Calculated properties

rev-vdW-DF2 predicts that the reaction Ta((CH3)3CN)(N(CH3)2)2(NH)* → Ta((CH3)3CN)(N(CH3)2)2* + NH* on N-terminated ε-TaN(10-11) has a Ta–N distance in the transition state, breaking bond of 2.79 Å, a TS imaginary mode frequency with a frozen slab (absolute value) of 221 cm^-1, a net Bader charge on the adsorbate in the activated complex of -0.85 e and a ZPE correction to Ea,fwd of -0.03 eV.